Relaxed structures from a DFT study of Mg in place of Hf at the 180° domain wall on (100) in polar orthorhombic (Pca21) HfO2

They can include metastable forms and reference structures, such as a clean host or a free molecule. Learned potentials proposed many of the starting structures, and made any amorphous part.

The defect with the wall at one place (Hf63MgO128, charge -2), relaxed in r2SCAN+rVV10:
192
Lattice="5.0433 5.0175 0 -5.0433 5.0175 0 -0.0796 -0.0986 41.7542" pbc="T T T"
Hf 0.086 4.925 0.151
Hf 0.086 9.942 0.151
O -2.795 5.775 0.621
O 2.249 5.774 0.621
O -1.255 3.394 1.267
O -1.255 8.411 1.267
O 1.265 3.593 1.369
O 1.265 8.61 1.369
O -0.478 0.777 1.952
O -0.478 5.795 1.952
Hf -2.414 4.879 2.427
Hf 2.629 4.879 2.427
Hf 0.058 2.558 2.767
Hf 0.058 7.575 2.767
O -3.089 6.616 3.248
O 1.954 6.616 3.248
O -1.177 3.933 3.856
O 3.866 3.933 3.856
O -3.705 3.917 3.981
O 1.339 3.917 3.981
O -0.596 1.578 4.532
O -0.596 6.595 4.532
Hf -2.445 2.552 5.036
Hf -2.445 7.569 5.036
Hf 0.08 4.878 5.385
Hf 0.08 9.895 5.385
O -3.116 5.853 5.882
O 1.927 5.853 5.882
O -1.182 3.505 6.445
O -1.182 8.523 6.445
O 1.339 3.509 6.59
O 1.339 8.527 6.59
O -0.594 0.837 7.146
O -0.594 5.854 7.145
Hf -2.441 4.878 7.658
Hf 2.602 4.878 7.658
Hf 0.083 2.55 8.004
Hf 0.083 7.568 8.004
O -3.11 6.598 8.494
O 1.934 6.598 8.494
O -1.178 3.922 9.05
O 3.865 3.922 9.05
O -3.701 3.923 9.191
O 1.342 3.923 9.191
O -0.578 1.583 9.771
O -0.578 6.6 9.771
Hf -2.437 2.555 10.279
Hf -2.437 7.572 10.279
Hf -4.95 4.879 10.623
Hf 0.094 4.879 10.623
O -3.076 5.825 11.082
O 1.967 5.825 11.082
O -1.182 3.529 11.66
O -1.182 8.546 11.66
O 1.338 3.486 11.774
O 1.338 8.504 11.774
O -0.483 0.794 12.431
O -0.483 5.812 12.432
Hf -2.44 4.887 12.892
Hf 2.603 4.887 12.892
Hf 0.125 2.567 13.222
Hf 0.125 7.586 13.222
O -2.808 6.732 13.582
O 2.235 6.732 13.582
O -1.277 3.787 14.319
O 3.767 3.787 14.32
O -3.8 4.125 14.329
O 1.244 4.125 14.33
O 0.246 1.705 15.063
O 0.247 6.722 15.063
Hf 2.381 2.561 15.502
Hf 2.38 7.578 15.502
Hf -0.115 4.882 15.833
Hf -0.115 9.9 15.836
O -2.07 5.793 16.203
O 2.972 5.794 16.206
O 1.149 3.469 16.887
O 1.148 8.486 16.883
O -1.374 3.522 16.984
O -1.374 8.54 16.984
O 0.525 0.806 17.558
O 0.524 5.819 17.557
Hf -2.649 4.859 18.103
Hf 2.392 4.858 18.105
Hf -0.124 2.543 18.449
Hf -0.126 7.55 18.45
O -1.989 6.596 18.863
O 3.062 6.592 18.867
O -3.908 3.919 19.458
O 1.137 3.922 19.476
O -1.383 3.904 19.607
O 3.656 3.901 19.6
O 0.549 1.564 20.143
O 0.548 6.572 20.144
Hf -2.645 2.546 20.724
Hf 2.391 2.547 20.726
Hf -0.126 4.872 21.096
Hf 4.912 4.876 21.055
O -1.976 5.843 21.497
O 3.067 5.839 21.504
O 1.123 8.514 22.037
O 1.136 3.483 22.093
O -1.396 3.502 22.231
O -1.388 8.518 22.208
O 0.542 0.826 22.748
O 0.554 5.862 22.769
Hf -2.667 4.847 23.339
Hf 2.41 4.857 23.354
Hf -0.134 2.491 23.739
Hf -0.149 7.579 23.685
O -1.982 6.567 24.13
O 3.057 6.585 24.14
O -3.884 3.845 24.618
O 1.114 3.951 24.701
O 3.637 3.904 24.824
O -1.394 3.915 24.864
O 0.574 1.568 25.377
O 0.495 6.581 25.406
Hf 2.372 2.55 25.901
Hf 2.319 7.592 25.936
Hf -0.154 4.878 26.271
Mg 4.769 4.952 26.273
O -1.982 5.859 26.768
O 2.912 5.879 26.782
O 1.093 3.508 27.31
O 1.112 8.468 27.372
O -1.418 3.506 27.471
O -1.457 8.504 27.489
O 0.526 0.852 28.048
O 0.466 5.825 28.066
Hf -2.739 4.888 28.459
Hf 2.368 4.885 28.464
Hf -0.16 2.53 28.828
Hf -0.169 7.595 28.807
O -2.02 6.572 29.412
O 3.05 6.576 29.414
O 1.103 3.905 29.934
O -3.947 3.926 29.964
O -1.431 3.923 30.1
O 3.624 3.924 30.1
O 0.507 1.582 30.678
O 0.521 6.594 30.657
Hf -2.683 2.545 31.095
Hf 2.361 2.538 31.09
Hf -0.156 4.872 31.427
Hf 4.888 4.871 31.451
O -1.994 5.863 32.03
O 3.047 5.863 32.029
O 1.107 3.517 32.558
O 1.109 8.529 32.569
O -1.415 3.5 32.712
O -1.415 8.518 32.714
O 0.527 0.832 33.282
O 0.522 5.85 33.275
Hf -2.67 4.883 33.72
Hf 2.367 4.884 33.717
Hf -0.147 2.555 34.062
Hf -0.148 7.57 34.066
O -1.988 6.584 34.641
O 3.054 6.585 34.639
O -3.927 3.913 35.179
O 1.115 3.912 35.176
O -1.406 3.928 35.322
O 3.636 3.928 35.323
O 0.529 1.577 35.897
O 0.531 6.593 35.895
Hf -2.667 2.546 36.341
Hf 2.376 2.546 36.341
Hf -0.139 4.871 36.69
Hf 4.904 4.871 36.688
O -1.984 5.855 37.249
O 3.058 5.855 37.249
O 1.12 3.516 37.793
O 1.12 8.532 37.793
O -1.408 3.49 37.914
O -1.408 8.508 37.914
O 0.508 0.81 38.531
O 0.508 5.828 38.531
Hf -2.644 4.873 38.959
Hf 2.4 4.874 38.959
Hf -0.164 2.551 39.301
Hf -0.164 7.569 39.301
O -2.094 6.643 39.827
O 2.95 6.644 39.827
O -3.852 3.844 40.404
O 1.191 3.844 40.403
O -1.334 4.029 40.509
O 3.709 4.029 40.51
O 0.232 1.662 41.154
O 0.232 6.679 41.153
Hf -2.67 2.51 41.576
Hf 2.373 2.51 41.576

The defect with the wall at one place (Hf63MgO128, charge -2), relaxed in r2SCAN+rVV10:
192
Lattice="5.0433 5.0175 0 -5.0433 5.0175 0 -0.0796 -0.0986 41.7542" pbc="T T T"
Hf 0.084 4.92 0.176
Hf 0.084 9.938 0.175
O -2.819 5.768 0.599
O 2.224 5.768 0.599
O -1.254 3.401 1.244
O -1.254 8.418 1.243
O 1.264 3.586 1.35
O 1.264 8.603 1.35
O -0.495 0.785 1.925
O -0.495 5.803 1.925
Hf -2.426 4.879 2.45
Hf 2.617 4.879 2.45
Hf 0.052 2.556 2.792
Hf 0.052 7.575 2.792
O -3.101 6.619 3.221
O 1.943 6.619 3.221
O -1.185 3.939 3.839
O 3.858 3.939 3.838
O -3.713 3.915 3.961
O 1.33 3.914 3.96
O -0.61 1.575 4.503
O -0.61 6.591 4.502
Hf -2.457 2.558 5.062
Hf -2.456 7.575 5.061
Hf 0.071 4.883 5.408
Hf 0.071 9.901 5.411
O -3.127 5.854 5.857
O 1.914 5.854 5.855
O -1.191 3.502 6.431
O -1.191 8.519 6.426
O 1.33 3.517 6.576
O 1.33 8.535 6.576
O -0.612 0.848 7.111
O -0.612 5.861 7.11
Hf -2.452 4.876 7.687
Hf 2.59 4.877 7.686
Hf 0.07 2.552 8.032
Hf 0.072 7.558 8.033
O -3.133 6.593 8.477
O 1.918 6.597 8.473
O -1.188 3.93 9.045
O 3.857 3.926 9.027
O -3.709 3.914 9.187
O 1.33 3.917 9.194
O -0.613 1.569 9.721
O -0.612 6.577 9.722
Hf -2.447 2.558 10.312
Hf -2.454 7.575 10.31
Hf 0.08 9.908 10.638
Hf 0.074 4.886 10.68
O -3.125 5.855 11.098
O 1.917 5.859 11.09
O -1.175 8.53 11.616
O -1.188 3.499 11.672
O 1.343 3.515 11.818
O 1.335 8.531 11.795
O -0.599 0.841 12.331
O -0.61 5.878 12.352
Hf -2.463 4.87 12.94
Hf 2.614 4.861 12.925
Hf 0.082 2.503 13.325
Hf 0.097 7.591 13.27
O -3.111 6.597 13.728
O 1.928 6.579 13.718
O 3.831 3.855 14.2
O -1.166 3.962 14.286
O -3.69 3.917 14.411
O 1.341 3.929 14.45
O -0.627 1.579 14.963
O -0.548 6.593 14.991
Hf -2.426 2.562 15.487
Hf -2.372 7.604 15.522
Hf 0.101 4.891 15.857
Mg -4.821 4.964 15.861
O -2.965 5.892 16.367
O 1.928 5.872 16.355
O -1.146 3.521 16.896
O -1.165 8.481 16.958
O 1.365 3.518 17.056
O 1.403 8.516 17.073
O -0.578 0.864 17.637
O -0.519 5.838 17.653
Hf -2.421 4.897 18.05
Hf 2.686 4.901 18.045
Hf 0.108 2.544 18.414
Hf 0.116 7.609 18.393
O -3.1 6.591 18.998
O 1.969 6.588 18.996
O -1.155 3.918 19.521
O 3.894 3.939 19.551
O -3.678 3.94 19.681
O 1.377 3.939 19.68
O -0.555 1.597 20.272
O -0.569 6.61 20.25
Hf -2.416 2.552 20.674
Hf -2.414 7.577 20.68
Hf -4.939 4.883 21.037
Hf 0.106 4.884 21.013
O -3.091 5.869 21.607
O 1.951 5.868 21.608
O -1.161 3.531 22.145
O -1.162 8.543 22.156
O 1.36 3.508 22.283
O 1.36 8.526 22.284
O -0.563 0.834 22.892
O -0.559 5.852 22.885
Hf -2.42 4.893 23.3
Hf 2.617 4.892 23.304
Hf 0.1 2.574 23.645
Hf 0.1 7.588 23.648
O -3.074 6.627 24.193
O 1.969 6.626 24.195
O -1.177 3.907 24.768
O 3.865 3.907 24.771
O -3.7 3.962 24.867
O 1.342 3.962 24.867
O -0.482 1.637 25.549
O -0.483 6.652 25.547
Hf -2.438 2.547 25.917
Hf -2.439 7.564 25.916
Hf -4.935 4.869 26.248
Hf 0.108 4.869 26.25
O -2.802 5.726 26.69
O 2.24 5.726 26.69
O 1.243 3.305 27.423
O -1.28 3.643 27.433
O 1.243 8.322 27.424
O -1.28 8.66 27.434
O 0.251 0.698 28.17
O 0.25 5.716 28.17
Hf -2.684 4.862 28.53
Hf 2.359 4.861 28.53
Hf -0.119 2.542 28.86
Hf -0.12 7.561 28.86
O -2.077 6.635 29.323
O 2.967 6.635 29.323
O -3.9 3.944 29.979
O 1.143 3.944 29.979
O -1.38 3.901 30.093
O 3.663 3.901 30.093
O 0.513 1.604 30.671
O 0.513 6.622 30.671
Hf -2.657 2.551 31.129
Hf 2.386 2.551 31.129
Hf -0.128 4.875 31.473
Hf 4.915 4.875 31.473
O -1.988 5.847 31.984
O 3.055 5.847 31.984
O 1.134 3.506 32.562
O 1.134 8.524 32.562
O -1.389 3.508 32.703
O -1.389 8.526 32.703
O 0.541 0.832 33.26
O 0.541 5.85 33.26
Hf -2.652 4.879 33.747
Hf 2.391 4.88 33.748
Hf -0.129 2.552 34.093
Hf -0.129 7.569 34.093
O -1.978 6.593 34.609
O 3.066 6.593 34.609
O -3.912 3.921 35.163
O 1.131 3.921 35.163
O -1.391 3.925 35.308
O 3.652 3.925 35.308
O 0.542 1.577 35.872
O 0.542 6.594 35.872
Hf -2.655 2.553 36.366
Hf 2.388 2.553 36.366
Hf -0.131 4.879 36.715
Hf 4.912 4.878 36.715
O -1.981 5.852 37.222
O 3.063 5.852 37.222
O 1.127 3.513 37.772
O 1.126 8.531 37.772
O -1.401 3.497 37.897
O -1.401 8.515 37.897
O 0.51 0.814 38.506
O 0.51 5.832 38.506
Hf -2.639 4.872 38.984
Hf 2.404 4.872 38.984
Hf -0.167 2.551 39.324
Hf -0.167 7.569 39.324
O -2.104 6.653 39.801
O 2.939 6.653 39.801
O -3.848 3.838 40.383
O 1.195 3.838 40.383
O -1.328 4.036 40.486
O 3.715 4.036 40.486
O 0.211 1.657 41.133
O 0.211 6.674 41.133
Hf -2.672 2.505 41.6
Hf 2.371 2.505 41.6

The defect with the wall at one place (Hf63MgO128, charge -2), relaxed in r2SCAN+rVV10:
192
Lattice="5.0433 5.0175 0 -5.0433 5.0175 0 -0.0796 -0.0986 41.7542" pbc="T T T"
Hf 0.088 4.921 0.164
Hf 0.088 9.939 0.164
O -2.803 5.77 0.609
O 2.239 5.77 0.609
O -1.251 3.397 1.255
O -1.251 8.414 1.255
O 1.268 3.589 1.359
O 1.268 8.606 1.359
O -0.483 0.781 1.938
O -0.483 5.798 1.938
Hf -2.417 4.878 2.438
Hf 2.626 4.878 2.438
Hf 0.059 2.557 2.779
Hf 0.059 7.574 2.779
O -3.091 6.618 3.233
O 1.952 6.618 3.233
O -1.178 3.936 3.846
O 3.866 3.936 3.846
O -3.706 3.916 3.969
O 1.338 3.916 3.969
O -0.599 1.577 4.517
O -0.599 6.594 4.518
Hf -2.447 2.555 5.048
Hf -2.447 7.573 5.048
Hf 0.079 4.88 5.397
Hf 0.079 9.898 5.396
O -3.117 5.853 5.867
O 1.927 5.853 5.867
O -1.183 3.504 6.435
O -1.183 8.521 6.435
O 1.338 3.512 6.58
O 1.338 8.53 6.58
O -0.595 0.84 7.13
O -0.595 5.858 7.13
Hf -2.443 4.877 7.67
Hf 2.6 4.877 7.67
Hf 0.083 2.549 8.017
Hf 0.083 7.568 8.017
O -3.108 6.601 8.479
O 1.934 6.601 8.48
O -1.179 3.925 9.041
O 3.864 3.926 9.041
O -3.703 3.924 9.182
O 1.341 3.922 9.183
O -0.578 1.581 9.756
O -0.579 6.6 9.755
Hf -2.438 2.558 10.292
Hf -2.438 7.576 10.292
Hf -4.949 4.884 10.639
Hf 0.094 4.884 10.636
O -3.074 5.826 11.07
O 1.97 5.825 11.071
O -1.183 3.53 11.651
O -1.183 8.547 11.652
O 1.336 3.491 11.77
O 1.337 8.505 11.765
O -0.482 0.801 12.421
O -0.482 5.817 12.416
Hf -2.44 4.889 12.906
Hf 2.601 4.886 12.908
Hf 0.125 2.575 13.238
Hf 0.129 7.585 13.239
O -2.813 6.734 13.575
O 2.24 6.734 13.576
O -1.277 3.794 14.316
O 3.764 3.787 14.311
O -3.803 4.126 14.315
O 1.241 4.125 14.334
O 0.24 1.707 15.059
O 0.244 6.71 15.053
Hf 2.374 2.56 15.52
Hf 2.389 7.579 15.517
Hf -0.12 9.9 15.837
Hf -0.117 4.882 15.876
O -2.075 5.794 16.198
O 2.971 5.792 16.206
O 1.148 3.459 16.907
O 1.137 8.489 16.851
O -1.383 3.519 16.992
O -1.377 8.533 16.968
O 0.509 0.793 17.551
O 0.524 5.833 17.57
Hf -2.671 4.84 18.114
Hf 2.406 4.852 18.125
Hf -0.129 2.496 18.51
Hf -0.143 7.584 18.458
O -1.995 6.577 18.874
O 3.044 6.596 18.883
O -3.883 3.854 19.411
O 1.121 3.956 19.487
O -1.389 3.914 19.631
O 3.64 3.902 19.589
O 0.569 1.577 20.153
O 0.491 6.587 20.181
Hf 2.376 2.549 20.67
Hf 2.324 7.59 20.706
Hf -0.146 4.876 21.042
Mg 4.779 4.947 21.036
O -1.981 5.853 21.53
O 2.913 5.872 21.543
O 1.101 3.502 22.084
O 1.124 8.458 22.149
O -1.41 3.503 22.238
O -1.448 8.501 22.255
O 0.529 0.845 22.817
O 0.47 5.82 22.836
Hf -2.734 4.885 23.227
Hf 2.375 4.881 23.231
Hf -0.154 2.526 23.596
Hf -0.163 7.592 23.578
O -2.016 6.569 24.179
O 3.054 6.573 24.18
O -3.942 3.925 24.735
O 1.108 3.904 24.703
O -1.426 3.92 24.868
O 3.629 3.921 24.869
O 0.511 1.58 25.446
O 0.526 6.592 25.425
Hf 2.365 2.536 25.858
Hf 2.364 7.56 25.863
Hf -0.152 4.87 26.195
Hf 4.892 4.869 26.219
O -1.989 5.861 26.799
O 3.052 5.862 26.798
O 1.111 3.514 27.326
O 1.112 8.526 27.337
O -1.412 3.499 27.483
O -1.412 8.518 27.485
O 0.532 0.83 28.048
O 0.527 5.848 28.041
Hf -2.667 4.88 28.489
Hf 2.368 4.882 28.486
Hf -0.143 2.552 28.83
Hf -0.144 7.567 28.834
O -1.983 6.579 29.412
O 3.06 6.58 29.409
O -3.926 3.911 29.947
O 1.116 3.91 29.943
O -1.405 3.922 30.097
O 3.637 3.922 30.098
O 0.536 1.573 30.656
O 0.538 6.588 30.654
Hf -2.664 2.542 31.112
Hf 2.378 2.542 31.113
Hf -0.138 4.872 31.457
Hf 4.905 4.872 31.455
O -1.978 5.858 32.021
O 3.064 5.858 32.021
O 1.122 3.511 32.557
O 1.122 8.528 32.558
O -1.4 3.501 32.709
O -1.401 8.518 32.71
O 0.541 0.834 33.267
O 0.541 5.851 33.267
Hf -2.659 4.879 33.735
Hf 2.384 4.88 33.735
Hf -0.137 2.549 34.079
Hf -0.137 7.567 34.079
O -1.978 6.586 34.629
O 3.066 6.586 34.629
O -3.919 3.913 35.169
O 1.125 3.913 35.169
O -1.397 3.924 35.317
O 3.646 3.924 35.317
O 0.54 1.573 35.883
O 0.541 6.59 35.883
Hf -2.659 2.547 36.355
Hf 2.385 2.547 36.355
Hf -0.133 4.873 36.703
Hf 4.91 4.873 36.703
O -1.979 5.852 37.237
O 3.064 5.852 37.237
O 1.125 3.513 37.782
O 1.125 8.531 37.782
O -1.402 3.492 37.906
O -1.402 8.509 37.906
O 0.512 0.811 38.519
O 0.512 5.829 38.519
Hf -2.639 4.871 38.973
Hf 2.405 4.871 38.973
Hf -0.163 2.549 39.313
Hf -0.163 7.567 39.313
O -2.096 6.647 39.815
O 2.947 6.647 39.815
O -3.848 3.839 40.393
O 1.195 3.839 40.393
O -1.329 4.031 40.498
O 3.715 4.031 40.498
O 0.225 1.658 41.143
O 0.224 6.675 41.143
Hf -2.668 2.507 41.588
Hf 2.375 2.507 41.588

The defect with the wall at one place (Hf63MgO128, charge -2), relaxed in r2SCAN+rVV10:
192
Lattice="5.0433 5.0175 0 -5.0433 5.0175 0 -0.0796 -0.0986 41.7542" pbc="T T T"
Hf 0.086 4.918 0.164
Hf 0.086 9.935 0.164
O -2.808 5.765 0.61
O 2.236 5.765 0.61
O -1.255 3.391 1.255
O -1.255 8.409 1.255
O 1.264 3.584 1.36
O 1.264 8.601 1.36
O -0.488 0.775 1.938
O -0.488 5.792 1.938
Hf -2.421 4.872 2.439
Hf 2.623 4.872 2.439
Hf 0.054 2.551 2.779
Hf 0.054 7.568 2.779
O -3.097 6.61 3.234
O 1.946 6.61 3.234
O -1.183 3.929 3.847
O 3.861 3.929 3.847
O -3.71 3.908 3.97
O 1.333 3.908 3.971
O -0.605 1.569 4.516
O -0.605 6.586 4.516
Hf -2.453 2.546 5.049
Hf -2.453 7.564 5.049
Hf 0.073 4.872 5.397
Hf 0.073 9.89 5.397
O -3.126 5.846 5.869
O 1.918 5.846 5.869
O -1.189 3.494 6.436
O -1.19 8.512 6.436
O 1.332 3.505 6.584
O 1.332 8.522 6.583
O -0.608 0.832 7.126
O -0.607 5.85 7.125
Hf -2.45 4.868 7.672
Hf 2.593 4.868 7.672
Hf 0.073 2.538 8.018
Hf 0.072 7.557 8.017
O -3.124 6.586 8.484
O 1.917 6.585 8.485
O -1.187 3.916 9.043
O 3.856 3.916 9.044
O -3.711 3.91 9.191
O 1.333 3.908 9.193
O -0.602 1.56 9.739
O -0.603 6.579 9.739
Hf -2.451 2.545 10.294
Hf -2.449 7.562 10.295
Hf 0.08 4.874 10.639
Hf 0.078 9.889 10.642
O -3.116 5.837 11.092
O 1.93 5.837 11.094
O -1.183 3.496 11.652
O -1.184 8.512 11.655
O 1.337 3.501 11.799
O 1.335 8.512 11.795
O -0.586 0.825 12.368
O -0.582 5.84 12.364
Hf -2.443 4.86 12.915
Hf 2.6 4.86 12.918
Hf 0.091 2.54 13.26
Hf 0.088 7.547 13.267
O -3.075 6.614 13.678
O 1.963 6.61 13.689
O -1.188 3.892 14.266
O 3.855 3.887 14.266
O -3.713 3.933 14.373
O 1.332 3.931 14.393
O -0.475 1.61 15.028
O -0.496 6.604 15.033
Hf -2.437 2.538 15.528
Hf -2.458 7.542 15.534
Hf -4.933 4.846 15.849
Hf 0.136 4.849 15.889
O -2.851 5.708 16.197
O 2.269 5.702 16.196
O -1.286 3.643 16.937
O 1.232 8.313 16.913
O -1.281 8.619 16.92
O 1.24 3.292 16.967
O 0.187 0.68 17.671
O 0.265 5.741 17.681
Hf -2.681 4.838 18.136
Hf 2.412 4.858 18.148
Hf -0.124 2.499 18.519
Hf -0.126 7.588 18.473
O -2.073 6.62 18.827
O 2.954 6.657 18.84
O -3.882 3.899 19.457
O 1.14 3.989 19.514
O -1.376 3.914 19.621
O 3.65 3.896 19.584
O 0.545 1.617 20.178
O 0.468 6.624 20.211
Hf 2.378 2.563 20.674
Hf 2.328 7.605 20.713
Hf -0.137 4.886 21.043
Mg 4.798 4.947 21.026
O -1.99 5.852 21.512
O 2.909 5.871 21.524
O 1.111 3.51 22.095
O -1.4 3.513 22.235
O 1.136 8.461 22.166
O -1.437 8.508 22.251
O 0.531 0.849 22.819
O 0.471 5.824 22.84
Hf -2.727 4.894 23.227
Hf 2.384 4.889 23.228
Hf -0.144 2.535 23.596
Hf -0.155 7.6 23.581
O -2.014 6.58 24.175
O 3.057 6.584 24.174
O -3.933 3.937 24.74
O 1.118 3.914 24.705
O -1.417 3.928 24.866
O 3.637 3.929 24.867
O 0.516 1.59 25.447
O 0.531 6.602 25.427
Hf 2.372 2.545 25.858
Hf -2.671 2.551 25.862
Hf -0.145 4.877 26.195
Hf 4.9 4.876 26.22
O -1.985 5.867 26.796
O 3.056 5.868 26.796
O 1.117 3.52 27.326
O 1.119 8.531 27.338
O -1.405 3.506 27.481
O -1.405 8.524 27.483
O 0.537 0.836 28.048
O 0.532 5.853 28.041
Hf -2.662 4.886 28.488
Hf 2.374 4.888 28.485
Hf -0.138 2.558 28.83
Hf -0.138 7.572 28.833
O -1.978 6.585 29.411
O 3.065 6.586 29.408
O -3.92 3.916 29.947
O 1.122 3.916 29.943
O -1.4 3.926 30.096
O 3.642 3.926 30.097
O 0.54 1.578 30.655
O 0.542 6.593 30.654
Hf -2.659 2.546 31.111
Hf 2.383 2.546 31.112
Hf -0.134 4.876 31.456
Hf 4.909 4.876 31.455
O -1.975 5.861 32.02
O 3.067 5.861 32.02
O 1.125 3.514 32.557
O 1.125 8.53 32.557
O -1.397 3.503 32.708
O -1.397 8.521 32.709
O 0.544 0.836 33.267
O 0.544 5.854 33.267
Hf -2.657 4.881 33.735
Hf 2.387 4.881 33.735
Hf -0.134 2.551 34.079
Hf -0.135 7.569 34.079
O -1.976 6.587 34.629
O 3.068 6.587 34.629
O -3.917 3.914 35.169
O 1.126 3.914 35.168
O -1.396 3.925 35.316
O 3.648 3.925 35.316
O 0.541 1.573 35.883
O 0.542 6.59 35.883
Hf -2.658 2.547 36.355
Hf 2.385 2.547 36.355
Hf -0.132 4.873 36.703
Hf 4.911 4.873 36.703
O -1.979 5.851 37.237
O 3.064 5.851 37.237
O 1.125 3.512 37.782
O 1.125 8.529 37.782
O -1.402 3.491 37.906
O -1.402 8.508 37.906
O 0.512 0.81 38.519
O 0.512 5.827 38.519
Hf -2.639 4.869 38.972
Hf 2.404 4.869 38.972
Hf -0.164 2.548 39.313
Hf -0.164 7.565 39.313
O -2.097 6.645 39.815
O 2.946 6.645 39.815
O -3.849 3.836 40.393
O 1.194 3.836 40.393
O -1.33 4.028 40.498
O 3.713 4.028 40.498
O 0.223 1.654 41.143
O 0.223 6.672 41.143
Hf -2.671 2.502 41.588
Hf 2.372 2.502 41.588

The defect with the wall at one place (Hf63MgO128, charge -2), relaxed in r2SCAN+rVV10:
192
Lattice="5.0433 5.0175 0 -5.0433 5.0175 0 -0.0796 -0.0986 41.7542" pbc="T T T"
Hf 0.083 4.92 0.164
Hf 0.083 9.937 0.164
O -2.811 5.767 0.61
O 2.233 5.767 0.61
O -1.258 3.394 1.255
O -1.258 8.411 1.255
O 1.261 3.586 1.36
O 1.261 8.603 1.36
O -0.491 0.777 1.938
O -0.491 5.795 1.938
Hf -2.425 4.875 2.439
Hf 2.619 4.875 2.439
Hf 0.05 2.554 2.78
Hf 0.05 7.571 2.78
O -3.101 6.613 3.234
O 1.942 6.613 3.234
O -1.187 3.932 3.847
O 3.856 3.932 3.847
O -3.715 3.911 3.971
O 1.328 3.911 3.971
O -0.611 1.572 4.516
O -0.611 6.589 4.516
Hf -2.458 2.55 5.049
Hf -2.458 7.568 5.049
Hf 0.067 4.876 5.397
Hf 0.067 9.894 5.397
O -3.133 5.851 5.869
O 1.911 5.851 5.869
O -1.196 3.499 6.436
O -1.196 8.517 6.436
O 1.325 3.51 6.584
O 1.325 8.527 6.584
O -0.616 0.837 7.124
O -0.616 5.855 7.124
Hf -2.458 4.873 7.673
Hf 2.585 4.873 7.673
Hf 0.064 2.543 8.017
Hf 0.064 7.562 8.017
O -3.135 6.59 8.485
O 1.907 6.589 8.485
O -1.196 3.921 9.044
O 3.847 3.921 9.045
O -3.719 3.913 9.194
O 1.325 3.912 9.195
O -0.617 1.565 9.734
O -0.617 6.583 9.733
Hf -2.46 2.549 10.296
Hf -2.459 7.567 10.295
Hf 0.067 4.879 10.639
Hf 0.066 9.897 10.642
O -3.132 5.848 11.096
O 1.911 5.847 11.096
O -1.194 3.501 11.655
O -1.195 8.517 11.656
O 1.325 3.508 11.805
O 1.326 8.524 11.803
O -0.61 5.855 12.348
O -0.611 0.84 12.351
Hf -2.456 4.869 12.918
Hf 2.585 4.868 12.918
Hf 0.073 2.546 13.265
Hf 0.071 7.555 13.266
O -3.12 6.597 13.703
O 1.923 6.595 13.704
O -1.191 3.919 14.27
O 3.852 3.918 14.267
O -3.714 3.916 14.402
O 1.328 3.917 14.415
O -0.587 1.575 14.98
O -0.588 6.588 14.98
Hf -2.449 2.552 15.536
Hf -2.458 7.57 15.543
Hf -4.959 4.876 15.87
Hf 0.088 4.884 15.912
O -3.08 5.81 16.288
O 1.979 5.81 16.298
O -1.207 3.528 16.889
O -1.198 8.54 16.876
O 1.319 3.471 17.013
O 1.313 8.483 16.978
O -0.461 0.772 17.643
O -0.472 5.831 17.656
Hf -2.468 4.867 18.14
Hf 2.612 4.874 18.155
Hf 0.097 2.531 18.52
Hf 0.098 7.636 18.496
O -2.814 6.717 18.806
O 2.315 6.728 18.817
O 3.739 3.775 19.548
O -3.788 4.08 19.522
O -1.272 3.851 19.566
O 1.237 4.137 19.562
O 0.245 1.758 20.322
O 0.264 6.713 20.297
Hf -2.686 2.597 20.719
Hf 2.345 2.564 20.709
Mg 4.837 4.929 21.035
Hf -0.11 4.896 21.051
O -2.055 5.815 21.461
O 2.82 5.836 21.496
O 1.131 3.495 22.132
O -1.38 3.526 22.23
O 1.163 8.427 22.19
O -1.418 8.519 22.245
O 0.52 0.818 22.843
O 0.442 5.798 22.869
Hf -2.719 4.882 23.231
Hf 2.387 4.881 23.238
Hf -0.137 2.525 23.597
Hf -0.149 7.596 23.583
O -2.024 6.585 24.16
O 3.053 6.588 24.163
O -3.924 3.934 24.749
O 1.125 3.911 24.717
O -1.41 3.922 24.865
O 3.645 3.923 24.869
O 0.531 6.602 25.434
O 0.514 1.59 25.453
Hf -2.666 2.548 25.864
Hf 2.376 2.54 25.859
Hf -0.137 4.871 26.196
Hf 4.907 4.871 26.223
O -1.984 5.86 26.793
O 3.057 5.861 26.793
O 1.124 3.513 27.331
O 1.126 8.525 27.343
O -1.399 3.501 27.481
O -1.399 8.52 27.484
O 0.534 5.847 28.044
O 0.541 0.83 28.051
Hf -2.656 4.881 28.489
Hf 2.379 4.884 28.486
Hf -0.132 2.554 28.831
Hf -0.133 7.569 28.835
O -1.975 6.582 29.411
O 3.068 6.583 29.408
O -3.916 3.914 29.948
O 1.127 3.913 29.945
O -1.395 3.923 30.097
O 3.647 3.923 30.098
O 0.543 1.575 30.657
O 0.546 6.591 30.656
Hf -2.656 2.544 31.112
Hf 2.387 2.544 31.113
Hf -0.131 4.874 31.457
Hf 4.913 4.874 31.456
O -1.972 5.858 32.021
O 3.071 5.858 32.021
O 1.128 3.511 32.558
O 1.128 8.528 32.559
O -1.394 3.501 32.709
O -1.394 8.519 32.709
O 0.546 0.834 33.268
O 0.546 5.852 33.268
Hf -2.654 4.879 33.735
Hf 2.389 4.88 33.736
Hf -0.132 2.55 34.08
Hf -0.132 7.568 34.08
O -1.974 6.586 34.63
O 3.069 6.586 34.63
O -3.916 3.913 35.169
O 1.128 3.913 35.169
O -1.394 3.924 35.317
O 3.649 3.924 35.317
O 0.542 1.573 35.884
O 0.542 6.59 35.884
Hf -2.657 2.547 36.355
Hf 2.386 2.547 36.355
Hf -0.132 4.873 36.703
Hf 4.911 4.873 36.703
O -1.979 5.851 37.238
O 3.064 5.851 37.238
O 1.125 3.512 37.782
O 1.125 8.53 37.782
O -1.403 3.491 37.906
O -1.403 8.509 37.906
O 0.511 0.81 38.52
O 0.511 5.828 38.52
Hf -2.64 4.87 38.973
Hf 2.403 4.869 38.973
Hf -0.165 2.548 39.313
Hf -0.165 7.566 39.314
O -2.099 6.646 39.816
O 2.944 6.646 39.816
O -3.851 3.838 40.393
O 1.192 3.837 40.393
O -1.332 4.029 40.498
O 3.711 4.029 40.498
O 0.221 1.656 41.143
O 0.221 6.674 41.143
Hf -2.673 2.504 41.588
Hf 2.37 2.504 41.588
